First-principles data

Within HSE06, PbSiP2 (P3m1) (at 4 GPa) (remark: doubtful: the step to a band edge, which was taken from another method's bands, may not hold here) is found to have a calculated band gap of 0.15 eV.

Within r2SCAN+rVV10, VIn3O6 (R3) is found to have a DOS near EF (about ±0.2 eV) of 0.046 states/eV per atom, a spin polarization near EF of 81.10 % and a maximum site-projected spin moment of 1.811 μB.